Computed values

Formula & Symmetry & System & Method & Result \\
\hline
rocksalt ZrN & - & (001) plane strained biaxially by -1.5% & r²SCAN & ρλ perpendicular to the c-axis 6.464 10⁻¹⁶ Ω m²; ρ$_0$ × λ (∥ c) 6.696 10⁻¹⁶ Ω m²; elastic strain energy 11.41 meV atom⁻¹; mean in-plane stress (negative in compression) -10.33 GPa \\
IrCu & P$\bar{6}$m2 & - & RPBE & ρλ perpendicular to the c-axis 6.015 10⁻¹⁶ Ω m²; ρ$_0$ × λ (∥ c) 10.02 10⁻¹⁶ Ω m² \\
hcp Mg & P63/mmc & +3% biaxial strain in the (0001) plane, other dimensions held & r²SCAN & ρλ perpendicular to the c-axis 10.41 10⁻¹⁶ Ω m²; ρ$_0$ × λ (∥ c) 10.21 10⁻¹⁶ Ω m²; mean in-plane stress (negative in compression) 2.503 GPa \\
Al & Fm-3m & -1% uniaxial strain along [001] & r²SCAN & ρλ perpendicular to the c-axis 5.329 10⁻¹⁶ Ω m²; ρ$_0$ × λ (∥ c) 5.508 10⁻¹⁶ Ω m²; elastic strain energy 0.860 meV atom⁻¹; uniaxial stress (tension positive) -1.315 GPa \\
B11 ZrAg & P4/nmm & at 6 GPa & GGA-PBEsol & ρλ perpendicular to the c-axis 11.21 10⁻¹⁶ Ω m²; ρ$_0$ × λ (∥ c) 14.98 10⁻¹⁶ Ω m² \\
PtAu & P4/mmm & - & LDA & ρλ perpendicular to the c-axis 6.576 10⁻¹⁶ Ω m²; ρ$_0$ × λ (∥ c) 8.294 10⁻¹⁶ Ω m² \\
TiGa$_3$ & P4/mmm & - & GGA-PBEsol & ρλ perpendicular to the c-axis 9.530 10⁻¹⁶ Ω m²; ρ$_0$ × λ (∥ c) 11.21 10⁻¹⁶ Ω m² \\
TaVC$_2$ & P$\bar{6}$m2 & - & r²SCAN & ρλ perpendicular to the c-axis 11.33 10⁻¹⁶ Ω m²; ρ$_0$ × λ (∥ c) 5.843 10⁻¹⁶ Ω m² \\